## hexagonal LiNbO₂(0001) with an orthorhombic LaInO₃(110) overlayer
r2SCAN+rVV10 results
work of separation: 1.35 J/m2
shortest nearest-neighbor distance across the interface: 1.86 Å
interface dipole potential: 1.64 eV